r²SCAN run on Pd at the Rh(111)/α-quartz SiO2(0001) coincidence interface with O-terminated SiO2, areal solute density 1/0.81 nm⁻², commensurate 13:4 surface cells, θ = 13.9°, ε(SiO2) = -1.5%, -1.5% (remark: this method missed its lab check; an idealized interface, with no sites tried inside the SiO2; the host has moments that may be an artifact; the fracture surfaces are metastable; the bare oxygen-rich face may have a lower form) finished: Δ(2γ_int) per solute atom in the Rice-Wang model, solute on the Rh fracture surface (negative = embrittling) = -0.53 eV, ΔW_sep per unit area, solute staying with the Rh slab on separation = -0.10 J m-2
HSE06 run on monoclinic HfO2 (P2_1/c), Tc incorporated on the Hf sublattice, charge 0, spin 3/2, about C1 symmetry, nucleus: O with 1 Tc at 2.13 Å and 3 Hf at 2.15 to 2.27 Å, 2.13 Å from the atom with the most spin finished: p-projected spin magnetization within the atom's PAW sphere = 0.025 electrons
PBEsol on r2SCAN geometries run on zirconium disilicide (ZrSi2) (No. 63), Ga diffusion by exchange with a vacancy, on Si's site, paired with a Si vacancy, axes c < a < b, rich limits from the pure elements or spontaneous vacancy formation, competing phases ignored (remark: the same calculation in r2SCAN missed its lab check; diffusion in real samples may be far faster) finished: activation energy of diffusion with equilibrium vacancies, Zr-rich = 1.29 eV, activation energy of diffusion with equilibrium vacancies, Si-rich = 2.43 eV
PBEsol run on Al/Ir(111) (single adatom, 3% biaxial tensile strain) (remark: not checked against measurements) finished: Ed (hopping, easiest direction) = 0.334 eV
PBEsol + harmonic transition-state theory on rescaled r2SCAN geometries and vibrations run on WSi2 (I4/mmm), F migration by the interstitial mechanism, in the fastest direction, within the (001) plane, under 1 bar of F2, as if the solution stayed dilute and no compound formed (remark: not checked against measurements) finished: log10 P (permeability in atoms/m/s, T = 100 °C) = -25.4, log10 P (permeability in atoms/m/s, T = 400 °C) = -6.1, log10 P (permeability in atoms/m/s, T = 800 °C) = 3.0
LDA on r2SCAN+rVV10 geometries run on FE Hf0.5Zr0.5O2(001) (Pca2_1) between (001)-oriented niobium plates with no voltage across them, 8-cation-layer monodomain ordered-alloy film, abrupt interfaces, body-centered cubic niobium strained to match, cubic fluorite as the polarization reference (remark: the same calculation in r2SCAN+rVV10 missed its lab check; includes any change in the interface's bonding) finished: n-type Schottky barrier for P away from the electrode relative to P toward it = 0.26 eV
PBEsol run on (101)-oriented alpha-cristobalite SiO2 with 4.9 Q3 Si-OH surface sites per nm², band of the bend of OH bonded to Si (the lower in wavenumber of 2 such; one mode per cell) at the reacting site after the step O-Ru(C5H5)* + H2O + H2O → O-Ru(OH)* + CpH + H2O (earlier: RuCp2 binds at O-H and loses Cp as CpH), 1.6 nm² per periodic cell (remark: such values missed their lab check in r2SCAN+rVV10; the product may have lower forms) finished: harmonic vibrational frequency = 950 cm⁻¹
rev-vdW-DF2 run on unfunctionalized RuAl(110), ordered monolayer of the phosphonic acid C6H2F5O3P (R-PO(OH)2 → RPO3H* + ½ H2, R = pentafluorophenyl), surface density 3.99 molecules per nm², 2 in each cell (remark: this kind of calculation missed its lab check; r2SCAN+rVV10's magnetism here may be an artefact; such tilts were far too large) finished: average tail tilt angle from the surface normal = 6 deg
r2SCAN molecular dynamics run on Si(100)-(2×1), with one Br on each dimer atom, one impact of a neutral 50 eV Ar atom, incident along the normal, aimed at a point 0.1 Å from the highest Si atom, on a line that passes 0.77 Å from Br 2.1 Å above the top and 0.10 Å from Si at the top, slab at 0 K (remark: not checked against measurements; not converged with the k-mesh; one trajectory, not a mean) finished: N_broken, slab bonds still broken between remaining atoms after relaxing = 8, number of new bonds in the slab between the atoms that remain, after relaxing = 11
TASK run on interstitial-type H defect near the interface of a monoclinic ZrO2(001) layer on non-crystalline SiO2, depth of 1.5 Å in amorphous SiO2 from interface 1, 1 O neighbor(s) in charge state +1, 1 Si neighbor(s) in charge state -1 (remark: one site in one model; shallow levels aren't counted; includes a wider rearrangement of the stack; its depth differs with its charge) finished: thermodynamically stable charge state at EF = E_VBM of monoclinic ZrO2 = 1 e, stable charge with the Fermi level at the CBM of monoclinic ZrO2 = -1 e
rev-vdW-DF2 run on reaction Al(dmap)(CH3)2* → Al(dmap)(CH3)* + CH3* on Al-terminated NiAl(100), dmap: 1-dimethylamino-2-propoxide (remark: this method puts whole depositions too far uphill) finished: ΔrE for separately adsorbed species = -0.42 eV
r²SCAN run on amorphous In-Ga-O with In:Ga = 1:5, O atom (bonded to 3 Ga; 3.66 Å from the defect) at an O vacancy (charge +2; the missing O was bonded to 1 In and 2 Ga; nearest metals Ga at 2.1 Å, In at 2.3 Å, Ga at 3.1 Å, Ga at 3.5 Å and In at 3.6 Å) (remark: not checked against measurements; a learned potential made the glass; without the cell's charged background, about 0.2 eV higher per unit of positive charge; with the core hole its sign may differ) finished: initial-state O 1s core-level binding energy shift relative to the O average in the defect-free film = 0.04 eV, initial-state contribution to the O 1s binding energy shift, referenced to the same atom with no defect present = 0.39 eV
harmonic transition-state theory on r2SCAN+rVV10//rev-vdW-DF2 run on the reaction N2O* → NO* + N* on Pt(111) (remark: the same calculation in rev-vdW-DF2 missed its lab check on barriers; an earlier saddle may be higher) finished: log10 of the rate constant of the forward reaction in s⁻¹ at 200 °C = 9.1, log10 of the rate constant of the forward reaction in s⁻¹ at 300 °C = 9.5, log10 of the rate constant of the forward reaction in s⁻¹ at 400 °C = 9.8, log10 of the reverse rate coefficient in s⁻¹ per surface site at 300 °C, for unit coverages of the reacting species = -0.5, log10 of the reaction probability per incident gas molecule at 300 °C = -2.8
PBEsol run on hydroxylated α-Al2O3(0001) (15.3 bridging OH/nm²), band of the scissor of CH2 bonded to two C (mixed with the bend of CH bonded to two C and Ru; 2 modes per cell) at the reacting site after the step Ru(chd)(CO)3 → Ru(chd)(CO)2* + CO (chd = 1,3-cyclohexadiene), 1.4 nm² per periodic cell (remark: not checked against measurements; the product may have lower forms) finished: absolute IR intensity A per cell (E-field perpendicular to the surface) = 1.5 km/mol
optB88-vdW//rev-vdW-DF2 run on CHCHCCC on the (001) face of Al/Cu-terminated η2-CuAl in the b < c < a setting (remark: the same calculation in rev-vdW-DF2 missed its lab check) finished: formation energy ΔEf with respect to gaseous CH4 and H2 = 7.33 eV
r²SCAN run on copper diffusion along the Σ5 (310)[001] symmetric tilt grain boundary in fcc rhodium (remark: this method missed its lab check) finished: energy barrier for migration along [001] of the pair formed by Cu on a Rh site and a Rh vacancy = 0.92 eV, energy barrier for migration along [1-30] of the pair formed by Cu on a Rh site and a Rh vacancy = 0.95 eV
LAK on r2SCAN geometries run on amorphous Ga-Zn oxide (Ga:Zn = 2:1), Ga atom (bonded to 4 O; 3.96 Å from the defect) at interstitial H (charge -1; as a hydroxyl; nearest metals Ga at 2.4 Å, Ga at 2.4 Å, Ga at 2.6 Å, Ga at 2.9 Å and Ga at 3.0 Å) (remark: such values missed their lab check; a learned potential made the glass; metals trap two of the electrons; includes a lasting rearrangement of the glass) finished: NQCC C_Q for Ga-71 = 8.6 MHz
HSE06 ΔSCF on r2SCAN+rVV10 geometries run on β-Si3N4(0001) surface with 6.0 NH2 and 6.0 NH groups per nm², N atom (in a molecule with no bond to the surface; bonded to N and C) of intact adsorbed benzotriazole, surface coverage 0.67 nm⁻² (remark: its lab check passed, but had no case like this; less sure, as electrons probably drifted into a level that the hole pulls down) finished: BE(N 1s) relative to E_vac of the surface prior to adsorption (single-line experimental calibration) = 403.63 eV, N 1s binding energy shift relative to the substrate peak = 3.20 eV
HSE06 run on wurtzite AlN (P63mc), Li on Al's site next to S on N's site, charge +2, spin 3/2, about C3v symmetry (remark: the ground state is unsure) finished: sum of Al atomic spin populations = 0.04 electrons, sum of Li atomic spin populations = 0.10 electrons, sum of N atomic spin populations = 2.69 electrons, sum of S atomic spin populations = 0.17 electrons
HSE06 run on interstitial indium near the interface between amorphous HfO2 and the underlying amorphous In3GaZn2O8, 2.3 Å into the amorphous In3GaZn2O8 from interface 1, bonded to 5 O at charge +3, bonded to 1 In + 4 O at charge +1 (remark: one site in one model; shallow levels aren't counted; includes a wider rearrangement of the stack) finished: stable defect charge from VBM to CBM of amorphous In3GaZn2O8 = 3 e
LAK on r2SCAN geometries run on amorphous In-Ga-Zn oxide (In:Ga:Zn = 2:1:2), Ga atom (bonded to 4 O; 2.68 Å from the defect) at interstitial H (charge +1; as a hydroxyl; nearest metals Zn at 2.4 Å, Zn at 2.4 Å, In at 2.5 Å, In at 2.6 Å and Ga at 2.7 Å) (remark: such values missed their lab check; a learned potential made the glass) finished: NQCC C_Q for Ga-71 = 22.0 MHz
r2SCAN+rVV10 run on acetic acid adsorbed on graphite(0001), coverage 0.77 per nm², intact finished: q_ads (Bader, net) = -0.01 e, adsorbate-induced work function change = -0.06 eV
HSE06 ΔSCF on r2SCAN geometries run on amorphous Ga2O3 (a-Ga2O3), O atom (of those within 4 Å) whose 1s level changes most at an O vacancy holding one H (charge -1; with two electrons trapped on metals) (remark: not checked against measurements; a learned potential made the glass; without the cell's charged background, about 0.2 eV higher per unit of positive charge; some sites aren't minima in HSE06; some sites include a lasting rearrangement of the glass) finished: O 1s XPS binding-energy shift from the element's mean in the defect-free film (27-site average) = -0.35 eV, O 1s chemical shift with respect to the average O 1s binding energy in the defect-free film, lowest of 27 sites = -1.19 eV, maximum ΔEB(O 1s) over 27 sites, referenced to the mean for O in the defect-free film = 0.68 eV, average O 1s chemical shift for oxygen bonded to 2 Ga (4 sites, relative to the mean oxygen binding energy in the defect-free film) = -0.80 eV, average O 1s chemical shift for oxygen bonded to 3 Ga (22 sites, relative to the mean oxygen binding energy in the defect-free film) = -0.32 eV
ωB97M-V/C-PCM//B3LYP-D4 run on the aqueous cleavage of the Si-Si bond of SiH(SiH3)2-SiH3 (a cluster model of silicon) by F⁻, 3 further explicit waters, etchant at 1 mol/L, associative path (remark: this method missed its lab check; no saddle was found, so a constrained structure stands in for it; in ωB97M-V/SMD it lies below a neighboring minimum, so is no barrier from that side) finished: first transition-state free energy referenced to the reactants at infinite separation (silicon–fluorine bond formation, 25 °C) = 52.1 kJ mol⁻¹, free energy of the second transition state (Si–Si bond breaking) with respect to the isolated reactants at 25 °C = 99.7 kJ mol⁻¹
LAK with a full core hole on r2SCAN geometries run on amorphous Ga-Zn-O with Ga:Zn = 1:5, O atom (neighbours Ga at 1.84 Å (which has 4 O), Zn at 1.99 Å (5 O), Zn at 1.99 Å (4 O), Zn at 2.11 Å (5 O)), pristine, quenched model 3, 1 eV broadening, energies calibrated against the measured ZnO peak (remark: not checked against measurements; a learned potential made the glass) finished: X-ray absorption cross-section σ at O K-edge peak 1 of 3 = 1.04 Mb, σ_peak (O K-edge, 2nd of 3 peaks) = 0.61 Mb, peak absorption cross section σ_peak at the oxygen K edge (3rd peak out of 3) = 0.31 Mb
r²SCAN run on Zn/Zr co-substituted wurtzite AlN with cation-site fractions of 16.7% Zn and 16.7% Zr, (0001) film with εxx = εyy = 0% in the film plane, one Al32Zn8Zr8N48 SQS supercell, all dipoles reversed together via the layered hexagonal structure (remark: the same calculation in r2SCAN+rVV10 missed its lab check; real films switch at far lower fields) finished: Ec,int from the path's maximum slope, forward direction = 27.7 MV/cm, intrinsic coercive field from the maximum slope of the switching path, backward = 27.5 MV/cm
PBEsol run on wurtzite-structure Al0.75Sc0.25N with 6.25% anion-site occupancy by oxygen and 2.08% charge-compensating metal-site vacancies, (0001) film with εxx = εyy = -2% in the film plane, one Al35Sc12N45O3 SQS supercell, all dipoles reversed together via the layered hexagonal structure (remark: the same calculation in r2SCAN+rVV10 missed its lab check; real films switch at far lower fields) finished: Ec,int from the path's maximum slope, forward direction = 32.9 MV/cm, intrinsic coercive field from the maximum slope of the switching path, backward = 32.2 MV/cm
HSE06 ΔSCF on r2SCAN geometries run on hexagonal boron nitride, Si–Si complex (Si_B–Si_B), at the measured lattice, charge 0, atom: Si with 3 N at 1.74 to 1.75 Å and 1 B at 2.13 Å, part of the defect (remark: such values missed their lab check; the frozen core may make Si's shifts 10 to 20% too large) finished: Si 2p core-level shift with respect to Si_B in the +1 charge state = -2.64 eV
r²SCAN run on tungsten (W) (No. 229), ordered alloy formed by replacing 1 out of every 16 W atoms with Y, W15Y (Pm-3m), neutral cell, [100] uniaxial tension with lateral and shear stresses relaxed finished: length of the most stretched W–W bond at 0% tensile strain = 3.253 angstrom, length of the most stretched W–W bond at 1% tensile strain = 3.289 angstrom, length of the most stretched W–W bond at 2.5% tensile strain = 3.344 angstrom, length of the most stretched W–W bond at 5% tensile strain = 3.437 angstrom, length of the most stretched W–W bond at 7.5% tensile strain = 3.535 angstrom, length of the most stretched W–W bond at 10% tensile strain = 3.638 angstrom
rev-vdW-DF2 with HSE06 band edges run on ordered AlSb0.5As0.5 (No. 115), substitutional Rh impurity at the Al site (Rh_Al), ordered compound, μi set to the pure elements (remark: not checked against measurements) finished: defect formation energy E^f for a mid-gap Fermi level = 1.60 eV, equilibrium charge state for a mid-gap Fermi level = 0.00 e
r²SCAN run on amorphous In2O3 (a-In2O3), In atom (bonded to 5 O; 3.97 Å from the defect) at an O vacancy (charge 0; the missing O was bonded to 4 In; nearest metals In at 1.8 Å, In at 1.9 Å, In at 2.2 Å, In at 2.9 Å and In at 3.5 Å) (remark: such values missed their lab check, which had only other elements; a learned potential made the glass; it may ionize in a larger cell; the sign means little, as η is near 1) finished: C_Q(¹¹⁵In) = 113 MHz, quadrupolar asymmetry parameter ηQ = 0.98
harmonic transition-state theory on optB88-vdW//rev-vdW-DF2 run on rearrangement cyclo[C(CH3)N(CH3)SiN(CH3)]* → SiN(C(CH3)(NCH3))(CH3)* on Co (0001) (remark: the same calculation in rev-vdW-DF2 missed its lab check on barriers) finished: log10 of the rate constant of the forward reaction in s⁻¹ at 200 °C = 9.2, log10 of the rate constant of the forward reaction in s⁻¹ at 300 °C = 9.9, log10 of the rate constant of the forward reaction in s⁻¹ at 400 °C = 10.3, log10 kb(300 °C) in s⁻¹, backward reaction = 8.0